EV93 predicts that Mn2FePtNi2 (110) (P4mm) (7.7 Å film) has a near-Fermi-level density of states (DOS, window half-width ≈ 0.2 eV) of 0.701 states/eV per atom, a spin polarization ratio near the Fermi energy of -46.96 % and a maximum spin magnetic moment on a single atom of 4.056 μB.
LDA gives Sc2NiAl4Si2 (I4/mmm) a near-Fermi-level density of states (DOS, window half-width ≈ 0.2 eV) of 0.364 states/eV per atom.
HSE06 gives Ta5Mo (Cmmm) a near-Fermi-level density of states (DOS, window half-width ≈ 0.2 eV) of 0.874 states/eV per atom.
r2SCAN predicts that Co5Pd (10-10) (P-3m1) (8.8 Å film) has a near-Fermi-level density of states (DOS, window half-width ≈ 0.2 eV) of 0.821 states/eV per atom, a spin polarization ratio near the Fermi energy of -65.18 % and a maximum spin magnetic moment on a single atom of 2.163 μB.
PBEsol gives RuAl8 (001) (I4/mmm) (7.8 Å film) (remark: doubtful) a near-Fermi-level density of states (DOS, window half-width ≈ 0.2 eV) of 0.365 states/eV per atom.
PBEsol gives CoNi2Si6 (100) (C2/m) (3.8 Å film) a near-Fermi-level density of states (DOS, window half-width ≈ 0.2 eV) of 0.434 states/eV per atom.
LDA predicts that a slab model of the (001) surface of IrRh2 (about 11 Å thick, with Pt for the outermost Ir) has a near-Fermi-level density of states (DOS, window half-width ≈ 0.2 eV) of 1.324 states/eV per atom.
LDA (VWN) predicts that a slab model of the (0001) surface of Cr2Mn (about 12 Å thick ({111} on the underlying cubic axes)) has a near-Fermi-level density of states (DOS, window half-width ≈ 0.2 eV) of 1.353 states/eV per atom.
PBEsol gives Hf2TaNi (P4/mmm) a near-Fermi-level density of states (DOS, window half-width ≈ 0.2 eV) of 0.782 states/eV per atom, a Fermi velocity averaged over the Fermi surface of 3.648 10⁵ m/s, a G_H of 47.25 GPa, a Young's modulus (Voigt–Reuss–Hill average) of 129.0 GPa, a c11 of 242.3 GPa and a c12 of 94.73 GPa.
r²SCAN+rVV10 gives RuIr4 (100) (I4/m) (15.1 Å film) a near-Fermi-level density of states (DOS, window half-width ≈ 0.2 eV) of 1.046 states/eV per atom.
PBEsol predicts that Cu3Sn (10-10) (P63/mmc) (4.8 Å film) (remark: doubtful) has a near-Fermi-level density of states (DOS, window half-width ≈ 0.2 eV) of 0.367 states/eV per atom.
HSE06 predicts that an ultrathin sheet of CoPt3Se8 (R-3m) (2 layers) has a near-Fermi-level density of states (DOS, window half-width ≈ 0.2 eV) of 0.238 states/eV per atom.
r2SCAN gives a slab model of the (100) surface of Nb4SiBi2 (about 10 Å thick (on the ordered crystal's own axes)) a near-Fermi-level density of states (DOS, window half-width ≈ 0.2 eV) of 0.719 states/eV per atom.
GAM predicts that the (010) surface of IrCo5 (Cm) (7.6 Å film) has a near-Fermi-level density of states (DOS, window half-width ≈ 0.2 eV) of 0.994 states/eV per atom, a spin polarization ratio near the Fermi energy of -68.76 % and a maximum spin magnetic moment on a single atom of 2.022 μB.
PBEsol gives LaPdIn2 (001) (Cmcm) (7.5 Å film) a near-Fermi-level density of states (DOS, window half-width ≈ 0.2 eV) of 0.824 states/eV per atom.
PBEsol predicts that Y2RuF2 (100) (I4/mmm) (12.2 Å film) (remark: doubtful) has a near-Fermi-level density of states (DOS, window half-width ≈ 0.2 eV) of 0.219 states/eV per atom.
HSE06 predicts that ScZr8 (001) (I4/mmm) (4.4 Å film) (remark: doubtful) has a near-Fermi-level density of states (DOS, window half-width ≈ 0.2 eV) of 1.117 states/eV per atom.
LDA gives Sn2Te3 (R-3m) a near-Fermi-level density of states (DOS, window half-width ≈ 0.2 eV) of 0.537 states/eV per atom.
PBEsol gives Ba2Au5Ga (100) (I4mm) (9.8 Å film) a near-Fermi-level density of states (DOS, window half-width ≈ 0.2 eV) of 0.434 states/eV per atom.
HSE06 gives YC (C2/m) a near-Fermi-level density of states (DOS, window half-width ≈ 0.2 eV) of 0.496 states/eV per atom.
r2SCAN gives the (101) surface of Hf4SnGe (P4/mcc) (4.2 Å film) a near-Fermi-level density of states (DOS, window half-width ≈ 0.2 eV) of 1.108 states/eV per atom.
r2SCAN gives MgV4GaC2 (P-6m2) a near-Fermi-level density of states (DOS, window half-width ≈ 0.2 eV) of 0.544 states/eV per atom.
HSE06 gives LaRhGa (100) (P4/nmm) (8.6 Å film) a near-Fermi-level density of states (DOS, window half-width ≈ 0.2 eV) of 0.496 states/eV per atom.
r2SCAN predicts that YSc2Cu (Cmcm) has a near-Fermi-level density of states (DOS, window half-width ≈ 0.2 eV) of 0.942 states/eV per atom.
r2SCAN gives the (010) surface of AgGa4Al3 (C2/m) (4.3 Å film) (remark: doubtful) a near-Fermi-level density of states (DOS, window half-width ≈ 0.2 eV) of 0.375 states/eV per atom.
HSE06 predicts that the (010) surface of Hf5TaC6 (C2/m) (9.7 Å film) (remark: doubtful) has a near-Fermi-level density of states (DOS, window half-width ≈ 0.2 eV) of 0.213 states/eV per atom.
r²SCAN+rVV10 predicts that Cr3Mn4 (001) (I4/mmm) (9.7 Å film) has a near-Fermi-level density of states (DOS, window half-width ≈ 0.2 eV) of 1.027 states/eV per atom.
PBEsol predicts that a (010) film of ScTiGe4 (about 9 Å thick (on the ordered crystal's own axes), with Y for the outermost Sc) has a near-Fermi-level density of states (DOS, window half-width ≈ 0.2 eV) of 0.600 states/eV per atom, a spin polarization ratio near the Fermi energy of -5.11 % and a maximum spin magnetic moment on a single atom of 0.154 μB.
HSE06 predicts that the (001) surface of TaNbC2 (I41/amd) (4.4 Å film) has a near-Fermi-level density of states (DOS, window half-width ≈ 0.2 eV) of 0.267 states/eV per atom.
HSE12 predicts that ScAu5 (C2/m) has a near-Fermi-level density of states (DOS, window half-width ≈ 0.2 eV) of 0.282 states/eV per atom.
r2SCAN predicts that Au3In5Sn (Imm2) has a near-Fermi-level density of states (DOS, window half-width ≈ 0.2 eV) of 0.322 states/eV per atom.
r2SCAN gives Fe2NiAs (110) (I-4) (12.9 Å film) a near-Fermi-level density of states (DOS, window half-width ≈ 0.2 eV) of 0.614 states/eV per atom, a spin polarization ratio near the Fermi energy of -44.63 % and a maximum spin magnetic moment on a single atom of 2.921 μB.